Q: What does r2SCAN+rVV10 give for Pb₄Te₃Se (space group R3m)?
A: The magnetic moment per atom is 0.00 μB per atom.

Task: estimate the r2SCAN+rVV10 result for K₃SiCl₆ (space group C2/m).
Answer: magnetic moment per atom 0.00 μB per atom

Task: estimate the DFT (r2SCAN) result for Co₄Ga₃Ge (space group R3).
Answer: magnetic moment per atom 0.40 μB per atom

Task: estimate the HSEsol result for KInS₂ (space group I4/mcm).
Answer: magnetic moment per atom 0.00 μB per atom

Task: estimate the r2SCAN+U result for Cs₂MnO₃ (space group I2₁2₁2₁).
Answer: magnetic moment per atom 0.00 μB per atom

Q: What does DFT (r2SCAN) give for Li13Ni2N5 (space group P-3m1)?
A: The magnetic moment per atom is 0.00 μB per atom.

Task: estimate the DFT (r2SCAN) result for KCu₄Te₄ (space group P6̄m2).
Answer: magnetic moment per atom 0.00 μB per atom

Q: What does DFT (r2SCAN) give for Cu2MgO3 (space group Pmmn)?
A: The magnetic moment per atom is 0.00 μB per atom.

Task: estimate the DFT (PBE) result for half-Heusler TaCoSn (space group F-43m).
Answer: magnetic moment per atom 0.00 μB per atom

Q: What does hybrid DFT (HSE06) give for BeB₂C₂ (space group Imm2)?
A: The magnetic moment per atom is 0.00 μB per atom.

Task: estimate the DFT (r2SCAN) result for Lu₂In (space group P6₃/mmc).
Answer: magnetic moment per atom 0.13 μB per atom

Q: What does DFT (r2SCAN) give for Ba₂Cu₂O₅ (space group Pmmm) (remark: the magnetic order is undecided)?
A: The magnetic moment per atom is 0.07 μB per atom.

Task: estimate the hybrid DFT (HSE06) result for Sr₂InTa₃O₁₁ (space group P6₃/m).
Answer: magnetic moment per atom 0.00 μB per atom

Q: What does DFT (PBE) give for KSbCl6 (space group R-3)?
A: The magnetic moment per atom is 0.00 μB per atom.

Task: estimate the hybrid DFT (HSE06) result for LuGaO₃ (space group P6₃/mmc).
Answer: magnetic moment per atom 0.00 μB per atom

Task: estimate the DFT (r2SCAN) result for BaNiIn₂ (space group Cmcm).
Answer: magnetic moment per atom 0.00 μB per atom

Q: What does r2SCAN+rVV10 give for TlAuS₂ (space group Cmcm)?
A: The magnetic moment per atom is 0.00 μB per atom.

Task: estimate the r2SCAN+rVV10 result for Cs₂LiFeO₄ (space group I4̄) (remark: the magnetic order is undecided).
Answer: magnetic moment per atom 0.38 μB per atom

Task: estimate the DFT (r2SCAN) result for NbBe₂H₉ (space group P422).
Answer: magnetic moment per atom 0.00 μB per atom

Task: estimate the DFT (r2SCAN) result for La₂CoGeSb (space group P4/nmm) (remark: the magnetic order is undecided).
Answer: magnetic moment per atom 0.36 μB per atom

Q: What does r2SCAN+rVV10 give for LiZrPtTl (space group F-43m)?
A: The magnetic moment per atom is 0.00 μB per atom.

Task: estimate the DFT (PBE) result for BiVO4 (space group Cc).
Answer: magnetic moment per atom 0.00 μB per atom

Q: What does hybrid DFT (HSE06) give for MgF₂ (space group C2/m)?
A: The magnetic moment per atom is 0.00 μB per atom.

Task: estimate the rev-vdW-DF2 result for γ-Ag₃SI.
Answer: magnetic moment per atom 0.00 μB per atom